Simulation summary

Mn4B6O15 (P1)
functional: r²SCAN
largest local magnetic moment (spin contribution): 3.800 Bohr magnetons

KNa2PS4 (I-42m)
functional: PBEsol
lowest optical phonon frequency at Γ (imaginary shown as negative): 63.55 1/cm

wurtzite LiF, +1% biaxial strain in the (0001) plane
functional: PBE0@PBE
theoretical VBM–CBM gap: 10.56 eV
experimental value: unstrained LiF (rock salt, Fm-3m): band gap = 13.7 eV (mostly low-temperature values)

PbSiC2 (R3m)
functional: GW (G0W0@PBE)
theoretical VBM–CBM gap: 1.00 eV

GaAl2N3 (P-3m1), +1.2% biaxial strain in the (10-10) plane
functional: PET-OMAD-S (machine-learned potential)
mean atomic volume: 8.8 Å³/atom

MgSnSi2O7 (C2)
functional: SevenNet-l3i5 (machine-learned potential)
remark: without LO-TO splitting
highest phonon wavenumber at q = 0 (without LO–TO splitting): 1115 1/cm

Sr2RhMnO6 (strontium rhodium manganese oxide) (P-3m1)
functional: PBE+U
net magnetization: 0.40 μB/atom

Pb2STe (P4/nmm)
functional: PBEsol
mean atomic volume: 29.6 Å³/atom

H2ZnO2, sheet, +1% biaxial strain in its plane
functional: r²SCAN
CBM depth below vacuum: 1.15 eV

Al3GaB2N6 (P1)
functional: MS2
remark: doubtful: it includes the strain energy of another functional's geometry
ΔHf: -1.16 eV per atom

ordered Ta0.5Nb0.5Sb (Cc)
functional: r²SCAN0
remark: doubtful: it includes the strain energy of another functional's geometry
energy relative to the Pc ordering: 0.159 meV/atom

Ge3TiO8 (P2/m)
functional: r²SCAN
theoretical density: 5.657 g cm⁻³
mean nearest-neighbour distance: 1.896 Å
unit-cell edge length a: 4.468 Å
lattice parameter b: 2.891 Å
lattice parameter c: 8.948 Å
β (conventional cell): 90.13 °